First-principles data

| Compound | Case | Functional | Remark | Result |
|---|---|---|---|---|
| amorphous SiO2 with 4.1 OH groups/nm² | surface O atom (bonded to Si, and to Zr of the adsorbate; 0.2 Å below the adsorbate-free surface's top heavy atom; one of 3 alike) beside the adsorbed product of the step O-H* + (O)2Zr(NMe2)2* → (O)3Zr(NMe2)* + HNMe2 (earlier: Zr(NMe2)4 binds at O-H and loses NMe2 as HNMe2, then the grafted group loses NMe2 as HNMe2 to another O-H), θ = 0.69 nm⁻² | PBEsol ΔSCF on r2SCAN+rVV10 geometries | its lab check passed, but had no case like this; one small patch, and a learned potential made the glass; the surface is metastable, as it has a lower form; the product may have lower forms | O 1s core-level binding energy (CLBE, from the surface's pre-adsorption vacuum level, aligned to one measured peak) 536.96 eV; binding energy offset of the oxygen 1s photoemission peak from the substrate's own peak -1.20 eV |
| adsorbate-free Y2O3(111) in the bixbyite structure | surface O atom (bonded to H and 3 Y; 0.2 Å above the adsorbate-free surface's top heavy atom) beside reacted HCOOH (split into CHO2 (on Y) and H (on O)), θ = 0.52 nm⁻² | HSE06 ΔSCF on r2SCAN+rVV10 geometries | its lab check passed, but had no case like this; other products may be lower | O 1s core-level binding energy (CLBE, from the surface's pre-adsorption vacuum level, aligned to one measured peak) 536.50 eV; binding energy offset of the oxygen 1s photoemission peak from the substrate's own peak 2.75 eV |
| clean m-ZrO2(-111) | surface O atom (bonded to 3 Zr, and to Si of the adsorbate; 0.7 Å below the adsorbate-free surface's top heavy atom) beside intact adsorbed SiH2(NEt2)2, θ = 0.75 nm⁻² | r2SCAN ΔSCF on r2SCAN+rVV10 geometries | its lab check passed, but had no case like this | O 1s core-level binding energy (CLBE, from the surface's pre-adsorption vacuum level, aligned to one measured peak) 535.78 eV; binding energy offset of the oxygen 1s photoemission peak from the substrate's own peak 0.63 eV; O 1s initial-state shift vs. the substrate line 0.22 eV; screening component of the substrate-referenced oxygen 1s binding-energy shift 0.41 eV |
| bare anatase TiO2(101) | surface O atom (bonded to 3 Ti, and to Cl of the adsorbate; 0.5 Å below the adsorbate-free surface's top heavy atom) beside intact adsorbed ClF3, coverage 0.86 per nm² | PBEsol ΔSCF on r2SCAN+rVV10 geometries | its lab check passed, but had no case like this; at best metastable, as a reacted form is lower | O 1s core-level binding energy (CLBE, from the surface's pre-adsorption vacuum level, aligned to one measured peak) 536.57 eV; binding energy offset of the oxygen 1s photoemission peak from the substrate's own peak 0.90 eV |
| bare Ru(0001) | O atom (bonded to C and Ru; O-C 1.27 Å, O-Ru 2.05 Å) of intact adsorbed Ru(acac)3, coverage 0.63 per nm² | r2SCAN ΔSCF on r2SCAN+rVV10 geometries | its lab check passed, but had no case like this; partly dissociated, with a bond stretched by over 18%; a charge-transfer final state, so the main line may lie higher | O 1s BE (vs. E_F, one-point calibration to experiment) 531.37 eV |
| clean m-HfO2(001) | O atom (bonded to C, and to 2 Hf of the surface) of intact adsorbed hexafluoroacetylacetone (enol), θ = 0.95 nm⁻² | HSE06 ΔSCF on r2SCAN+rVV10 geometries | its lab check passed, but had no case like this; the surface is metastable, as it has a lower form; at best metastable, as a reacted form is lower; a bond of the surface opens | O 1s core-level binding energy (CLBE, from the surface's pre-adsorption vacuum level, aligned to one measured peak) 537.93 eV; binding energy offset of the oxygen 1s photoemission peak from the substrate's own peak 1.89 eV |
| hydroxylated rutile SnO2(110) with 4.7 terminal and 4.7 bridging OH per nm² | O atom (in C2F3O2; bonded to C; accepting an H bond from O) of the adsorbed product of the step OH* + CF3COOH → O2CCF3* + H2O, θ = 0.78 nm⁻² | r2SCAN ΔSCF on r2SCAN+rVV10 geometries | its lab check passed, but had no case like this; the product may have lower forms | O 1s core-level binding energy (CLBE, from the surface's pre-adsorption vacuum level, aligned to one measured peak) 537.40 eV; binding energy offset of the oxygen 1s photoemission peak from the substrate's own peak 1.40 eV; O 1s initial-state shift vs. the substrate line 0.08 eV; screening component of the substrate-referenced oxygen 1s binding-energy shift 1.32 eV |
| adsorbate-free Pt (111) facet | O atom (bonded to H and C) of intact adsorbed acetic acid, θ = 0.94 nm⁻² | PBEsol ΔSCF on r2SCAN+rVV10 geometries | - | O 1s BE (vs. E_F, one-point calibration to experiment) 532.92 eV |
| bare In0.5Ga0.5As(110) | O atom (in OH; bonded to H, and to As of the surface; donating an H bond to O) of reacted H2O2 (split into OH (on As) and OH (on Ga)), coverage 0.69 per nm² | PBEsol ΔSCF on r2SCAN+rVV10 geometries | its lab check passed, but had no case like this; the alloy is an ordered stand-in; other products may be lower | O 1s core-level binding energy (CLBE, from the surface's pre-adsorption vacuum level, aligned to one measured peak) 535.61 eV |
| hydrogen-passivated Si(110) surface with one H per outermost Si atom | O atom (in CH3O2; bonded to C, and to Si of the surface) of reacted HCOOH (turned into CH3O2 (with H from the slab, on Si)), θ = 0.80 nm⁻² | HSE06 ΔSCF on r2SCAN+rVV10 geometries | other products may be lower | O 1s core-level binding energy (CLBE, from the surface's pre-adsorption vacuum level, aligned to one measured peak) 536.38 eV |
| hydroxylated wurtzite ZnO(10-10) bearing terminal OH, bridging OH and H2O at 3.0, 3.0 and 3.0 per nm² respectively | surface O atom (bonded to H and 3 Zn; donating an H bond to O; 1.7 Å below the adsorbate-free surface's top heavy atom) beside reacted acetic acid (split into C2H3O2 (on Zn) and H (on O)), θ = 0.75 nm⁻² | HSE06 ΔSCF on r2SCAN+rVV10 geometries | other products may be lower | O 1s core-level binding energy (CLBE, from the surface's pre-adsorption vacuum level, aligned to one measured peak) 536.46 eV; binding energy offset of the oxygen 1s photoemission peak from the substrate's own peak 1.51 eV |
| W(110)/amorphous Al2O3/W(110) with an excess of 6.2 O atoms nm⁻² | O atom (bonded to 3 Al at 1.75 to 1.80 Å; 2.4 Å from the defect's centre; 3.4 Å into the amorphous Al2O3 from the electrode's outer plane) at F on O's site (1.8 Å into the amorphous Al2O3 from the electrode's outer plane) in a stack | LAK ΔSCF on r2SCAN geometries | atoms' shifts narrowly missed their lab check; one small model of the interface; the stack has a lower, rebuilt form; includes a wider rearrangement of the stack; atoms move off their sites; the oxide's binding energies are probably too high | Fermi-level-referenced O 1s binding energy (calibrated with one measured line) 531.61 eV |
| adsorbate-free Ni (111) facet | O atom (in ClMoO2; bonded to Mo, and to Ni of the surface; one of 2 alike) of the adsorbed product of the step MoO2Cl2 → MoO2Cl* + Cl*, θ = 1.20 nm⁻² | RPBE ΔSCF on r2SCAN+rVV10 geometries | its lab check passed, but had no case like this; the product may have lower forms | O 1s BE (vs. E_F, one-point calibration to experiment) 530.05 eV |
| α-Al2O3 (0001) (hydroxylated, bridging OH: 15.3 nm⁻²) | surface O atom (bonded to 2 Al, and to Al of the adsorbate; accepting an H bond from O; level with the adsorbate-free surface's top heavy atom) beside the adsorbed product of the step O-AlMe(OiPr)* + O3 → O-AlMe(OCMe2-OOOH)* (earlier: AlMe2(OiPr) monomer binds at O-H and loses Me as CH4), θ = 0.73 nm⁻² | PBEsol ΔSCF on r2SCAN+rVV10 geometries | its lab check passed, but had no case like this; the product may have lower forms | O 1s core-level binding energy (CLBE, from the surface's pre-adsorption vacuum level, aligned to one measured peak) 534.05 eV; binding energy offset of the oxygen 1s photoemission peak from the substrate's own peak -0.29 eV |
| bare hexagonal La2O3(0001) | O atom (bonded to H and C, and to La of the surface; donating an H bond to O) of intact adsorbed MeOH, coverage 0.83 per nm² | r2SCAN ΔSCF on r2SCAN+rVV10 geometries | its lab check passed, but had no case like this; at best metastable, as a reacted form is lower; a little less sure, as it converged slowly | O 1s core-level binding energy (CLBE, from the surface's pre-adsorption vacuum level, aligned to one measured peak) 537.06 eV |
| o-phase Hf0.5Zr0.5O2 MIM stack (TiN(111) electrodes, O excess of 5.6 atoms nm⁻²) | O atom (bonded to 2 Zr at 2.14 to 2.18 Å and 2 Hf at 2.18 to 2.19 Å; 2.8 Å from the defect's centre; 4.3 Å into the orthorhombic Hf0.5Zr0.5O2 from the electrode's outer plane that the polarization points towards) at an O vacancy (1.5 Å outside the electrode's outer plane that the polarization points towards) in a stack | r2SCAN ΔSCF | atoms' shifts narrowly missed their lab check; one small model of the interface; the oxide has a head-to-head domain wall; includes a wider rearrangement of the stack; atoms move off their sites; the oxide's binding energies are probably too high | Fermi-level-referenced O 1s binding energy (calibrated with one measured line) 531.71 eV |
| W(110), with half a layer of O in threefold hollows (2×1) | O atom (in CO; bonded to C) of reacted Mo(CO)6 (split into C5MoO5 (on O) and CO (on W)), coverage 0.88 per nm² | PBEsol ΔSCF on r2SCAN+rVV10 geometries | its lab check passed, but had no case like this; other products may be lower | O 1s BE (vs. E_F, one-point calibration to experiment) 531.25 eV |
| Pt(111)/a-ZrO2/Pt(111) | O atom (bonded to 3 Zr at 2.10 to 2.17 Å; 3.0 Å into the amorphous ZrO2 from the electrode's outer plane) in a stack | PBEsol ΔSCF on r2SCAN geometries | atoms' shifts narrowly missed their lab check; one small model of the interface; the oxide's binding energies are probably too high | Fermi-level-referenced O 1s binding energy (calibrated with one measured line) 529.60 eV |
| bare (010) face of beta-Ga2O3 | surface O atom (bonded to 2 Ga, and to Si of the adsorbate; 0.1 Å above the adsorbate-free surface's top heavy atom) beside reacted SiCl4 (split into Cl2Si (on O) and 2 × Cl (on Ga)), θ = 0.73 nm⁻² | r2SCAN ΔSCF on r2SCAN+rVV10 geometries | its lab check passed, but had no case like this; the surface is metastable, as it has a lower form; other products may be lower | O 1s core-level binding energy (CLBE, from the surface's pre-adsorption vacuum level, aligned to one measured peak) 537.96 eV; binding energy offset of the oxygen 1s photoemission peak from the substrate's own peak 1.62 eV; O 1s initial-state shift vs. the substrate line 1.42 eV; screening component of the substrate-referenced oxygen 1s binding-energy shift 0.20 eV |
| hydroxyl-terminated bixbyite In2O3(111) with 3.4 bridging OH groups per square nanometer | surface O atom (bonded to 3 In, and to Ga of the adsorbate; 0.4 Å below the adsorbate-free surface's top heavy atom) beside the adsorbed product of the step O-H* + GaMe3 → O-GaMe2* + CH4, θ = 0.56 nm⁻² | PBEsol ΔSCF on r2SCAN+rVV10 geometries | its lab check passed, but had no case like this; the product may have lower forms | O 1s core-level binding energy (CLBE, from the surface's pre-adsorption vacuum level, aligned to one measured peak) 534.37 eV; binding energy offset of the oxygen 1s photoemission peak from the substrate's own peak 0.31 eV |
| amorphous InGaZnO4 with 6.9 OH groups/nm² | O atom (in ClH2OSi; bonded to H and Si; donating an H bond to O) of the adsorbed product of the step O-SiHCl2* + H2O → O-SiHCl(OH)* + HCl (earlier: SiHCl3 binds at O-H and loses Cl as HCl), θ = 0.86 nm⁻² | PBEsol ΔSCF on r2SCAN+rVV10 geometries | its lab check passed, but had no case like this; one small patch, and a learned potential made the glass; the surface is metastable, as it has a lower form; the product may have lower forms | O 1s core-level binding energy (CLBE, from the surface's pre-adsorption vacuum level, aligned to one measured peak) 536.61 eV; binding energy offset of the oxygen 1s photoemission peak from the substrate's own peak 1.96 eV |
| TiN(001)/amorphous Al2O3/TiN(001) | O atom (bonded to 3 Al at 1.77 to 1.87 Å; 3.3 Å from the defect's centre; 5.4 Å into the amorphous Al2O3 from the electrode's outer plane) at an O vacancy (2.2 Å into the amorphous Al2O3 from the electrode's outer plane) in a stack | r2SCAN ΔSCF | atoms' shifts narrowly missed their lab check; one small model of the interface; the stack has a lower, rebuilt form; the oxide's binding energies are probably too high | Fermi-level-referenced O 1s binding energy (calibrated with one measured line) 532.56 eV |
| Pt(111)/a-HfO2/Pt(111) | O atom (bonded to 1 H at 0.99 Å and 3 Hf at 2.23 to 2.66 Å; bonded to the added H; 2.8 Å into the amorphous HfO2 from the electrode's outer plane) at H on O's site (1.9 Å into the amorphous HfO2 from the electrode's outer plane) in a stack | r2SCAN ΔSCF | atoms' shifts narrowly missed their lab check; one small model of the interface; the stack has a lower, rebuilt form; includes a wider rearrangement of the stack; atoms move off their sites; the oxide's binding energies are probably too high | Fermi-level-referenced O 1s binding energy (calibrated with one measured line) 530.60 eV |